{"compound": "hexagonal NbMoS2Se2", "space_group": "P-6m2, No. 187", "system": "Sb_Mo defect, 1/4 substitution", "method": "r2SCAN+rVV10", "remark": "doubtful: the cells may differ in a second way, such as a distortion that only some of them made, so their differences needn't come from the stated change", "average DOS within approximately ±0.4 eV of the Fermi level [states/eV per atom]": 0.506}
{"compound": "hexagonal LaPt5", "space_group": "P6/mmm, No. 191", "system": "Ba_La defect, Ba doping level: 16.7%", "method": "r²SCAN", "lattice parameter a [Å]": 5.445, "c-axis length [Å]": 4.393, "mean dopant-site bond length (CN = 18) [Å]": 3.409, "relative change in mean atomic volume [%]": 0.569}
{"compound": "alpha-cristobalite SiO2(001) slab", "system": "6.9-Å-thick slab", "method": "GGA-PBE", "ionization energy [eV]": 7.9, "expt.": "SiO2 (amorphous): ionisation energy 9.4 eV"}
{"compound": "Rh", "space_group": "Fm-3m", "method": "LDA", "average DOS within approximately ±0.2 eV of the Fermi level [states/eV per atom]": 1.349, "Fermi velocity averaged over the Fermi surface [10⁵ m/s]": 5.925}
{"compound": "cubic Ga4SbAs3", "space_group": "P-43m, No. 215", "method": "GGA-PBE", "remark": "doubtful: it includes the strain energy of another functional's geometry", "energy relative to the composition-weighted average of GaAs and GaSb in their F-43m forms [meV atom⁻¹]": 22.01}
{"compound": "orthorhombic NbCo2SbS2", "space_group": "Pmn2_1, No. 31", "system": "neutral V_Sb defect, 24 atoms per supercell, pure elements as reference", "method": "GGA-PBE", "remark": "doubtful: it includes the strain energy of another functional's geometry", "E_f [eV]": 1.8}
{"compound": "orthorhombic YbSi", "space_group": "Cmcm, No. 63", "method": "r²SCAN", "lattice parameter a [Å]": 4.492, "unit-cell parameter b [Å]": 10.54, "c-axis length [Å]": 3.870, "expt.": "a = 4.19, c = 3.77 Å (on the paper's own axes)"}
{"compound": "monoclinic SiSe2", "space_group": "P2_1/c, No. 14", "system": "Cl_Se defect (site 1 of 4), Cl doping level: 6.25%", "method": "r2SCAN+D3(BJ)", "lattice parameter a [Å]": 6.306, "unit-cell parameter b [Å]": 17.32, "c-axis length [Å]": 6.212, "mean dopant-site bond length (CN = 2) [Å]": 2.632, "relative change in mean atomic volume [%]": 2.033}